DFT results

crystal & space group & functional & (1/ρ)(dρ/dT) at 300 K [% per K] & ρ(77 K) [μΩ-cm] & lowest 8 nm nanowire resistivity among the three axes at 300 K [μΩ-cm] & current-weighted carrier mean free path ℓ (300 K) [nm] & Drude lifetime τD at T = 300 K [fs] & electron thermal conductivity ke at 300 K (WF law) [W m⁻¹ K⁻¹] \\
\hline
Nb2TiB2 & P4/mbm & DFT (r2SCAN) & 0.42 & 1.7 & 31 & 5.4 & 11 & 33 \\